Computed values

- parallel GaSe-type AlSe/PtSe2 heterobilayer (AlSe on top) in AbC/AbbA stacking, registry given bottom first, anions in caps, strained to a shared lattice constant a: rev-vdW-DF2 (remark: not checked against measurements) calculated VBM–CBM gap 1.2 eV
- In-Zn-O in the amorphous phase (In:Zn at. ratio 2:1), O atom (bonded to 2 In and 2 Zn; 3.30 Å from the defect) at an O vacancy (charge 0; the missing O was bonded to 3 In; nearest metals In at 1.3 Å, In at 1.7 Å, In at 3.4 Å, Zn at 3.5 Å and In at 3.5 Å): HSE06 on r2SCAN geometries (remark: such values missed their lab check; a learned potential made the glass; the structure isn't a minimum in HSE06; it may ionize in a larger cell; includes a lasting rearrangement of the glass) electric quadrupole coupling constant C_Q of the O-17 nucleus -2.42 MHz
- N2OSi2 (space group Cmc21), Cr incorporated on the Si sublattice, charge +1, spin 1/2, about C1 symmetry, nucleus: Cr with 1 O at 1.70 Å and 3 N at 1.75 to 1.77 Å, part of the defect and with the most spin: PBEsol on HSE06 geometries (remark: transition-metal guests' couplings missed their lab check; the orbital term is left out, and may be large) ⁵³Cr isotropic HFCC a_iso 20.5 MHz, b(⁵³Cr) (hyperfine convention A∥ = a_iso + 2b) -20.1 MHz
- NbP (space group I41md), unsupported 0.67-nm-thick nanosheet with (100) faces, made, 4 atomic layers thick, top surface covered by an ordered nitrogen overlayer at 2.6 atoms nm⁻², T = 300 K, current ∥ [010]: RPBE on rescaled r2SCAN geometries (remark: not checked against measurements; functionals differ widely on its moments) width-normalised ballistic conductance for a chemical potential shift of -0.2 eV 3.35 G₀/nm, width-normalised ballistic conductance for a chemical potential shift of -0.1 eV 3.42 G₀/nm, width-normalised ballistic conductance for a chemical potential shift of +0.1 eV 2.74 G₀/nm, width-normalised ballistic conductance for a chemical potential shift of +0.2 eV 2.88 G₀/nm
- (11-20)-oriented α-AlF3, reaction Al(py)2* + 3 F* → Al vacancy + AlF3(py)2(g) (py = pyridine) at a top Al atom (originally bonded to 5 F), simulation cell with a 1.39 nm² cross-section parallel to the surface: r2SCAN+rVV10 (remark: not checked against measurements; a state may be metastable) energy change on desorption of the etch product 5.07 eV
- MeOH adsorbed on bare rutile GeO2(110), coverage 0.93 per nm², intact: r2SCAN+rVV10 net QTAIM charge of the adsorbate 0.09 e, adsorption-induced vacuum level shift -0.82 eV
- Ge(111), with one H on each top Ge atom, after replacing 4.8 H per nm² by Cl, reaction H(surface) + 1/2 Cl2(g) → Cl(surface) + 1/2 H2(g), 1.25 nm² cell: rev-vdW-DF2//r2SCAN+rVV10 (remark: r2SCAN+rVV10 missed its lab check on metals) mean reaction energy between zero coverage and this coverage -1.56 eV
- the aqueous cleavage of the Si-N bond of Si(CH3)(OH)2-NHSiH3 (a cluster model of SiCN) by water (helped by NH3), 3 further explicit waters, etchant at 1 mol/L, associative path: ωB97M-V/SMD//B3LYP-D4 (remark: this method missed its lab check) electronic energy of the pre-reaction complex with respect to the separated reactants -43.4 kJ mol⁻¹, electronic energy of TS1 (Si–O bond formation and H transfer) relative to the separated reactants 0.2 kJ mol⁻¹, relative electronic energy of the first intermediate (adduct, separated reactants = 0) -20.1 kJ mol⁻¹, ΔE(TS2, H transfer) relative to separated reactants 7.4 kJ mol⁻¹, electronic energy of the adduct intermediate IM2 with respect to the separated reactants -36.5 kJ mol⁻¹, electronic energy of the third transition state (Si–N bond breaking) with respect to the separated reactants -35.0 kJ mol⁻¹
- the reaction SiH3SiH2SiH2* → SiH2SiH2* + SiH3* on Si-terminated HfSi(210) (axes b < c < a): harmonic transition-state theory on r2SCAN+rVV10//rev-vdW-DF2 (remark: the same calculation in rev-vdW-DF2 missed its lab check on barriers; no saddle was found on the path) log10 of the backward rate constant in site⁻¹ s⁻¹ at 300 °C and unit coverages 6.2
- pristine (-111) facet of m-HfO2, Mg atom (bonded to 3 C, and to 3 O of the surface) of intact adsorbed MgCp2, at a coverage of 0.76/nm²: r2SCAN ΔSCF on r2SCAN+rVV10 geometries (remark: its lab check passed, but had no case like this; partly dissociated, with a bond stretched by over 18%; its calibration, in a metal, may not carry over) Mg 2p3/2 core ionization energy (relative to the vacuum level of the surface with no adsorbate, calibrated using one experimental peak) 55.43 eV
- Mo (space group Im-3m), Cu randomly substituted for Mo, 3.0 for every 100 atomic sites of the perfect crystal: GGA-PBEsol density ρ 10.4 g cm⁻³, volumetric strain with respect to the ideal crystal with an equal number of sites (error bar of at least 0.5 percentage points) -0.6 %
- hexagonal GaN (P63mc) with Hf substituting for 6.25% of the Ga atoms (2.7×10²¹ cm⁻³), periodically doped with neutral impurities, r2SCAN cell parameters from before doping, excluding SOC: LAK on r2SCAN geometries (remark: the same calculation in HSE06 missed its lab check; the Fermi level is uncertain) Fermi level relative to the valence band maximum 4.510 eV, upward shift of the absorption onset energy 2.127 eV
- Al3Cu2 (space group P-3m1), unsupported 1.14-nm-thick nanosheet with (10-10) faces, made, 10-atomic-layer slab with two Al-terminated surfaces: r²SCAN (remark: this method missed its lab check on elements' work functions) WF 4.47 eV
- aqueous cleavage of the Si-N bond of the silicon oxynitride cluster model Si(OSiH3)(NH2)2-NHSiH3 by F⁻ with NH4⁺, associative mechanism, 3 additional explicit waters, preformed etchant complex at 1 mol/L: r2SCAN-D4/SMD//B3LYP-D4 (remark: this method missed its lab check) G_rel of the reactant complex (RC) at 25 °C, with the infinitely separated reactants set to zero 14.7 kJ mol⁻¹, activation free energy from the separated reactants to the first transition state (Si–F bond formation) at 25 °C 40.2 kJ mol⁻¹, ΔG(INT1, adduct) at 25 °C relative to separated reactants 18.4 kJ mol⁻¹, free energy of the hydrogen-transfer transition state TS2 with respect to the isolated reactants at 25 °C 34.4 kJ mol⁻¹, Gibbs free energy of the second intermediate (adduct) relative to the separated reactants at 25 °C 20.8 kJ mol⁻¹, Gibbs free energy change from the isolated reactants to transition state 3 (silicon–nitrogen bond scission) at 25 °C 30.9 kJ mol⁻¹
- Zr–N bond breaking by acid (H3O⁺) hydrolysis at an oxidized zirconium nitride surface in water (cluster model: Zr(OH)3-NHZr(OH)3), with 3 extra water molecules treated explicitly, 1 mol L⁻¹ etchant, via hydrolysis: ωB97M-V/SMD//B3LYP-D4 (remark: this method missed its lab check; the metal has fewer neighbors than in many solids, so may react far more easily than its film; the metal may hold too few waters; ωB97M-V's barriers on metals are below measured ones; forms with a further bridge, which can be much lower, were left out) ΔΔG‡_solv (continuum model, 25 °C) -0.1 kJ mol⁻¹, ΔZPE‡ at 25 °C -8.5 kJ mol⁻¹, thermal enthalpy contribution to ΔG‡ at 25 °C -0.2 kJ mol⁻¹, −TΔS contribution to ΔG‡ at 25 °C -1.0 kJ mol⁻¹
- MgZnO2 (space group Pmc21), Rh on Mg's site, an ordered alloy: HSE06 r_min(Rh–O), charge state q = +3 1.82 Å, rhodium displacement from the lattice site in the +3 charge state 0.35 Å, r_min(Rh–O), charge state q = +2 1.90 Å, rhodium displacement from the lattice site in the +2 charge state 0.40 Å, r_min(Rh–O), charge state q = +1 1.99 Å, rhodium displacement from the lattice site in the +1 charge state 0.28 Å
- WCl5⁺ + NiPr2 + 2e⁻ channel in electron ionization of gas-phase WCl5(NiPr2): PBE0-D3(BJ)//ωB97X-D3(BJ) (remark: not checked against measurements) minimum energy thermochemically required for the reaction at 0 K 10.38 eV
- 4H-CSi, vanadium incorporated on the Si sublattice next to a native C interstitial, 4H polytype, charge +1, spin 1, on the quasi-cubic site of Si, about C3v symmetry, nucleus: Si with 4 C at 1.86 to 1.92 Å, 3.93 Å from the atom with the most spin, mean of 3 alike: r2SCAN on HSE06 geometries (remark: the ground state is unsure; the isotropic part lacks core polarization) ²⁹Si isotropic hyperfine coupling constant -14.9 MHz, ²⁹Si anisotropic HFCC A_aniso (A∥ = A_iso + 2A_aniso) -1.76 MHz
- Si dangling bond (backed by two O and one Si) with added NH2 near the interface of SiO2 on Si(001) (model 2), 0.9 Å deep in a-SiO2, measured from interface 1: HSE06 (remark: one site in one model; its depth differs with its charge) net spin polarization N↑ − N↓ in charge state 0 0.00 μB
- otherwise H-terminated Si(110), reaction NH3(g) → NH2* + H* (dissociative adsorption) at two top atoms that face each other across a trough (bare Si and bare Si), cell cross-section 1.25 nm² parallel to the surface: HSE06-D3(BJ)//r2SCAN+rVV10 (remark: r2SCAN+rVV10 missed its lab check on barriers) E_a (relative to the adsorbed state) 0.28 eV, transition-state energy relative to the separated reactants -1.40 eV, ΔE‡_rev 1.05 eV
- CH2NC(CH3)NCH adsorbed on Al/Ru-terminated RuAl(110): rev-vdW-DF2 (remark: some starts fell apart, so it may be short-lived) net atoms-in-molecules (AIM) charge of the adsorbate -1.33 e, Δφ on adsorption at 1.01 nm² per adsorbate -0.85 eV, harmonic ν_max of the adsorbate 3042 1/cm
- the aqueous cleavage of the Si-N bond of Si(NH2)2(OH)-NHSiH3 (a cluster model of silicon nitride) by acid hydrolysis with H3O⁺, 2 further explicit waters, etchant at 1 mol/L, associative path: ωB97M-V/SMD//B3LYP-D4 (remark: this method missed its lab check; probably overstates the barrier, as another protonated group would leave first; ωB97M-V's Si-N barriers are far below those from measured etch rates) overall free-energy barrier ΔG‡ (25 °C, largest climb from the reactants or any earlier minimum) 60.5 kJ mol⁻¹, log10 of the reaction rate per bond in 1/s from the Eyring equation at 25 °C with 1 M etchant 2.2
- zinc-blende CdTe (space group F-43m), H on Te's site: r2SCAN+rVV10 Q_Bader(H), q = +1 -0.40 e, Q_Bader(H), q = -1 -0.40 e
- perovskite CaTiO3 doped with Bi and K on the Ca site (1 and 1 per 8 formula units, respectively), 0 K clamped monodomain response, lowest-energy atomic arrangement found, zero-stress geometry in Pm, axes a_pc ≤ b_pc ≤ c_pc: LDA (remark: the same calculation in r2SCAN+rVV10 missed its lab check; the perovskite cell's tilts and polarity may come from its cation order; functionals disagree over twofold along one direction; functionals give different space groups; the cell is polar, so this may be a frozen ferroelectric's response; r2SCAN+rVV10 overestimates undoped CaTiO3's permittivity) orientationally averaged static dielectric constant 104, ε_s along a 135, b-axis static dielectric constant 138, static k value in the c direction 38.2
- clean (2×2)-reconstructed GaAs(111)A surface, reaction InCH3(g) → InCH3* (adsorption of a growth species), cell cross-section 1.66 nm² parallel to the surface: rev-vdW-DF2//r2SCAN+rVV10 (remark: not checked against measurements) adsorption energy (negative values indicate binding) -0.83 eV
- ordered Hf0.5Zr0.5O2 (space group Pc), Ti incorporated on the Hf sublattice next to Y incorporated on the Zr sublattice, polar orthorhombic phase, Hf and Zr in alternate (001) planes, charge 0, spin 1/2, about C1 symmetry, nucleus: Hf with 7 O at 2.09 to 2.25 Å, 2.11 Å from the atom with the most spin: HSE06 (remark: hardly checked against measurements for such a metal; a lower, rearranged state exists; the isotropic part lacks core polarization) principal component of A(¹⁷⁷Hf) with the smallest absolute value -13.5 MHz, principal component of A(¹⁷⁷Hf) with the second-largest magnitude -13.8 MHz, principal component of A(¹⁷⁷Hf) with the largest absolute value -14.8 MHz
- SiO2 on Si0.75Ge0.25(001) strained to the silicon lattice, Si dangling bond (backed by two Si and one Ge, a centre of the Pb family) with added S near the interface, located in Si0.75Ge0.25, interface 1 at a distance of 0.9 Å: HISS (remark: one site in one model; the site was built around H, so may be tight; a lower structure may be missing; not checked against measurements) E_b(S) at constant q = 0 (vs. free S atom, E_b > 0 means bound) 3.17 eV, E_b(S) at constant q = -1 (vs. free S atom, E_b > 0 means bound) 3.74 eV, E_b vs. free S atom (E_F = E_v + E_g/2 in Si0.75Ge0.25, > 0 if bound) 3.43 eV, binding energy relative to an isolated S atom with the Fermi level at the conduction band minimum of Si0.75Ge0.25 (positive = bound) 3.74 eV
- free-standing (-111) slab of monoclinic (P21/c) HfO2 with 6 cation layers, with 2 H2O taken up on each face, doped with 1 Ti for Hf per 44 Å² cell, dopants in the second cation layer: one-shot HSE06 on r2SCAN+rVV10 orbitals and geometries (remark: not checked against measurements; sensitive to the arrangement of H; the k-mesh can miss a band edge) ionization potential (IP) at the face nearest the dopants 7.37 eV, ionization energy I of the face farther from the dopants 7.16 eV, electron affinity of the surface near the dopants 2.28 eV, electron affinity of the far surface 2.07 eV, calculated VBM–CBM gap (counting any surface states) 5.1 eV
- the sublimation 2 ZnBr2(s) → Zn2Br4(g), framework structure, space group I41/acd, 16 formula units per primitive cell: rev-vdW-DF2 (remark: this method missed its lab check on differences between like compounds; probably too high, as the crystal has no thermal expansion or disorder) ΔS_sub(298 K, 1 bar) 219 J/(mol K)
- free-standing 4-cation-layer (0001) slab of hexagonal P-3m1 La2O3, (2×2) cell, each of the two faces with 2 × O adsorbed as peroxide per 53 Å² cell, indexed on a 3.9 × 3.9 × 6.1 Å cell: PBEsol on r2SCAN+rVV10 geometries (remark: not checked against measurements) surface energy γ (mean of both faces, relative to the crystal and free O2 at 0 K) 0.7 J/m2, ΔE vs. bulk hexagonal (P-3m1) plus isolated O2 at 0 K 308.0 meV per cation, ΔE per O added as peroxide (from bare film + O2, ΔE < 0 favourable) -0.092 eV, absolute electrostatic potential energy difference between the vacuum regions on either side of the slab 0.00 eV
- the gas-phase abstraction Ir(EtCp)(CO)2 + NH2 → Ir(cyclo[C(CH2CH2)CHCHCHCH])(CO)2 + NH3: ωB97M-V//ωB97X-D3(BJ) transmission coefficient κ (Eckart tunneling, highest TS, 100 °C) 10, transmission coefficient κ (Eckart tunneling, highest TS, 200 °C) 4.1, transmission coefficient κ (Eckart tunneling, highest TS, 300 °C) 2.6, transmission coefficient κ (Eckart tunneling, highest TS, 400 °C) 2
- CW (space group P-6m2), structure type WC, compressive load ∥ [2-1-10], other σ_ij = 0: r²SCAN lowest vibrational frequency of a small supercell strained 20% in compression (rigid translations removed, imaginary shown as negative) 3.16 THz